Simulation summary

Sr$_3$MoO$_6$ (No. 148), temperature: 300, mass of: Sr, mass: 40.1 by Boltzmann equation in r2SCAN, with Sr's mass set to 40.1 => average lattice thermal conductivity at 300 K (BTE, r2SCAN) with the atomic mass of one element changed 5.28 W/mK, largest eigenvalue of κ$_{lat}$ (r2SCAN, phonon BTE, T = 300 K, one element's mass altered) 5.49 W/mK, lattice thermal conductivity along the least conductive direction at 300 K (BTE, r2SCAN, one element's atomic mass modified) 4.88 W/mK, lattice thermal conductivity anisotropy κ$_{max}$/κ$_{min}$ at 300 K with one element's mass changed (BTE, r2SCAN) 1.13, isotopically pure average lattice thermal conductivity at 300 K (r2SCAN, BTE, one element's mass changed) 5.31 W/mK, average frequency-normalised phonon broadening at 300 K from Boltzmann transport in r2SCAN with a modified mass for one element 2.14 %
ZnAl$_2$O$_4$ spinel, temperature: 300, mass of: Zn, mass: 38.0 by Boltzmann equation in r2SCAN, with Zn's mass set to 38 => average lattice thermal conductivity at 300 K (BTE, r2SCAN) with the atomic mass of one element changed 34.58 W/mK, largest eigenvalue of κ$_{lat}$ (r2SCAN, phonon BTE, T = 300 K, one element's mass altered) 34.58 W/mK, lattice thermal conductivity along the least conductive direction at 300 K (BTE, r2SCAN, one element's atomic mass modified) 34.58 W/mK, lattice thermal conductivity anisotropy κ$_{max}$/κ$_{min}$ at 300 K with one element's mass changed (BTE, r2SCAN) 1.00, isotopically pure average lattice thermal conductivity at 300 K (r2SCAN, BTE, one element's mass changed) 35.25 W/mK, average frequency-normalised phonon broadening at 300 K from Boltzmann transport in r2SCAN with a modified mass for one element 0.80 %
LuScO3 (P63cm), temperature: 300, mass of: Lu, mass: 88.9 by Boltzmann equation in r2SCAN, with Lu's mass set to 88.9 => average lattice thermal conductivity at 300 K (BTE, r2SCAN) with the atomic mass of one element changed 9.61 W/mK, largest eigenvalue of κ$_{lat}$ (r2SCAN, phonon BTE, T = 300 K, one element's mass altered) 9.93 W/mK, lattice thermal conductivity along the least conductive direction at 300 K (BTE, r2SCAN, one element's atomic mass modified) 8.97 W/mK, lattice thermal conductivity anisotropy κ$_{max}$/κ$_{min}$ at 300 K with one element's mass changed (BTE, r2SCAN) 1.11, isotopically pure average lattice thermal conductivity at 300 K (r2SCAN, BTE, one element's mass changed) 9.66 W/mK, average frequency-normalised phonon broadening at 300 K from Boltzmann transport in r2SCAN with a modified mass for one element 1.98 %
HgCd$_4$Ga$_2$Se$_8$ (No. 119), temperature: 300, mass of: Hg, mass: 112.4 by Boltzmann equation in r2SCAN+rVV10, with Hg's mass set to 112.4 => average lattice thermal conductivity at 300 K (BTE, r2SCAN) with the atomic mass of one element changed 2.09 W/mK, largest eigenvalue of κ$_{lat}$ (r2SCAN, phonon BTE, T = 300 K, one element's mass altered) 2.41 W/mK, lattice thermal conductivity along the least conductive direction at 300 K (BTE, r2SCAN, one element's atomic mass modified) 1.93 W/mK, lattice thermal conductivity anisotropy κ$_{max}$/κ$_{min}$ at 300 K with one element's mass changed (BTE, r2SCAN) 1.25, isotopically pure average lattice thermal conductivity at 300 K (r2SCAN, BTE, one element's mass changed) 2.11 W/mK, average frequency-normalised phonon broadening at 300 K from Boltzmann transport in r2SCAN with a modified mass for one element 2.53 %
CuCd$_2$BS$_4$ (No. 82), temperature: 300, mass of: Cd, mass: 200.6 by Boltzmann equation in r2SCAN, with Cd's mass set to 200.6 => average lattice thermal conductivity at 300 K (BTE, r2SCAN) with the atomic mass of one element changed 3.40 W/mK, largest eigenvalue of κ$_{lat}$ (r2SCAN, phonon BTE, T = 300 K, one element's mass altered) 3.77 W/mK, lattice thermal conductivity along the least conductive direction at 300 K (BTE, r2SCAN, one element's atomic mass modified) 2.65 W/mK, lattice thermal conductivity anisotropy κ$_{max}$/κ$_{min}$ at 300 K with one element's mass changed (BTE, r2SCAN) 1.43, isotopically pure average lattice thermal conductivity at 300 K (r2SCAN, BTE, one element's mass changed) 3.47 W/mK, average frequency-normalised phonon broadening at 300 K from Boltzmann transport in r2SCAN with a modified mass for one element 2.70 %
Ba2S3 (I41md), temperature: 300, grain: 20, mass of: S, mass: 8.0 by Boltzmann equation in r2SCAN, with S's mass set to 8 => average lattice thermal conductivity at 300 K (BTE, r2SCAN) with the atomic mass of one element changed 1.04 W/mK, largest eigenvalue of κ$_{lat}$ (r2SCAN, phonon BTE, T = 300 K, one element's mass altered) 1.22 W/mK, lattice thermal conductivity along the least conductive direction at 300 K (BTE, r2SCAN, one element's atomic mass modified) 0.68 W/mK, lattice thermal conductivity anisotropy κ$_{max}$/κ$_{min}$ at 300 K with one element's mass changed (BTE, r2SCAN) 1.78, isotopically pure average lattice thermal conductivity at 300 K (r2SCAN, BTE, one element's mass changed) 1.04 W/mK, average frequency-normalised phonon broadening at 300 K from Boltzmann transport in r2SCAN with a modified mass for one element 7.11 %
ZnRh$_2$O$_4$ spinel, temperature: 300, grain: 20, mass of: Rh, mass: 45.0 by Boltzmann equation in r2SCAN, with Rh's mass set to 45 => average lattice thermal conductivity at 300 K (BTE, r2SCAN) with the atomic mass of one element changed 37.64 W/mK, largest eigenvalue of κ$_{lat}$ (r2SCAN, phonon BTE, T = 300 K, one element's mass altered) 37.64 W/mK, lattice thermal conductivity along the least conductive direction at 300 K (BTE, r2SCAN, one element's atomic mass modified) 37.64 W/mK, lattice thermal conductivity anisotropy κ$_{max}$/κ$_{min}$ at 300 K with one element's mass changed (BTE, r2SCAN) 1.00, isotopically pure average lattice thermal conductivity at 300 K (r2SCAN, BTE, one element's mass changed) 38.59 W/mK, average frequency-normalised phonon broadening at 300 K from Boltzmann transport in r2SCAN with a modified mass for one element 0.61 %
Ga$_2$AlN$_3$ (No. 36), temperature: 300, grain: 20, mass of: Al, mass: 69.7 by Boltzmann equation in r2SCAN, with Al's mass set to 69.7 => average lattice thermal conductivity at 300 K (BTE, r2SCAN) with the atomic mass of one element changed 199.96 W/mK, largest eigenvalue of κ$_{lat}$ (r2SCAN, phonon BTE, T = 300 K, one element's mass altered) 210.16 W/mK, lattice thermal conductivity along the least conductive direction at 300 K (BTE, r2SCAN, one element's atomic mass modified) 185.06 W/mK, lattice thermal conductivity anisotropy κ$_{max}$/κ$_{min}$ at 300 K with one element's mass changed (BTE, r2SCAN) 1.14, isotopically pure average lattice thermal conductivity at 300 K (r2SCAN, BTE, one element's mass changed) 239.13 W/mK, average frequency-normalised phonon broadening at 300 K from Boltzmann transport in r2SCAN with a modified mass for one element 0.21 %
CuHg2AlTe4 (I-4), temperature: 300, mass of: Hg, mass: 112.4 by Boltzmann equation in r2SCAN, with Hg's mass set to 112.4 => average lattice thermal conductivity at 300 K (BTE, r2SCAN) with the atomic mass of one element changed 1.62 W/mK, largest eigenvalue of κ$_{lat}$ (r2SCAN, phonon BTE, T = 300 K, one element's mass altered) 1.75 W/mK, lattice thermal conductivity along the least conductive direction at 300 K (BTE, r2SCAN, one element's atomic mass modified) 1.56 W/mK, lattice thermal conductivity anisotropy κ$_{max}$/κ$_{min}$ at 300 K with one element's mass changed (BTE, r2SCAN) 1.12, isotopically pure average lattice thermal conductivity at 300 K (r2SCAN, BTE, one element's mass changed) 1.62 W/mK, average frequency-normalised phonon broadening at 300 K from Boltzmann transport in r2SCAN with a modified mass for one element 3.57 %
LiNbO3-type ZnTiO$_3$, temperature: 300, mass of: Ti, mass: 118.7 by Boltzmann equation in r2SCAN, with Ti's mass set to 118.7 => average lattice thermal conductivity at 300 K (BTE, r2SCAN) with the atomic mass of one element changed 5.51 W/mK, largest eigenvalue of κ$_{lat}$ (r2SCAN, phonon BTE, T = 300 K, one element's mass altered) 5.99 W/mK, lattice thermal conductivity along the least conductive direction at 300 K (BTE, r2SCAN, one element's atomic mass modified) 5.27 W/mK, lattice thermal conductivity anisotropy κ$_{max}$/κ$_{min}$ at 300 K with one element's mass changed (BTE, r2SCAN) 1.14, isotopically pure average lattice thermal conductivity at 300 K (r2SCAN, BTE, one element's mass changed) 5.56 W/mK, average frequency-normalised phonon broadening at 300 K from Boltzmann transport in r2SCAN with a modified mass for one element 3.38 %
wurtzite-derived Mg2SbN3 (Cmc21), temperature: 300, mass of: Sb, mass: 24.3 by Boltzmann equation in r2SCAN, with Sb's mass set to 24.3 => average lattice thermal conductivity at 300 K (BTE, r2SCAN) with the atomic mass of one element changed 63.40 W/mK, largest eigenvalue of κ$_{lat}$ (r2SCAN, phonon BTE, T = 300 K, one element's mass altered) 71.01 W/mK, lattice thermal conductivity along the least conductive direction at 300 K (BTE, r2SCAN, one element's atomic mass modified) 56.32 W/mK, lattice thermal conductivity anisotropy κ$_{max}$/κ$_{min}$ at 300 K with one element's mass changed (BTE, r2SCAN) 1.26, isotopically pure average lattice thermal conductivity at 300 K (r2SCAN, BTE, one element's mass changed) 67.62 W/mK, average frequency-normalised phonon broadening at 300 K from Boltzmann transport in r2SCAN with a modified mass for one element 0.42 %
spinel AgIn$_5$S$_8$, temperature: 300, grain: 50, mass of: Ag, mass: 23.0 by Boltzmann equation in r2SCAN+rVV10, with Ag's mass set to 23 => average lattice thermal conductivity at 300 K (BTE, r2SCAN) with the atomic mass of one element changed 3.44 W/mK, largest eigenvalue of κ$_{lat}$ (r2SCAN, phonon BTE, T = 300 K, one element's mass altered) 3.44 W/mK, lattice thermal conductivity along the least conductive direction at 300 K (BTE, r2SCAN, one element's atomic mass modified) 3.44 W/mK, lattice thermal conductivity anisotropy κ$_{max}$/κ$_{min}$ at 300 K with one element's mass changed (BTE, r2SCAN) 1.00, isotopically pure average lattice thermal conductivity at 300 K (r2SCAN, BTE, one element's mass changed) 3.44 W/mK, average frequency-normalised phonon broadening at 300 K from Boltzmann transport in r2SCAN with a modified mass for one element 3.03 %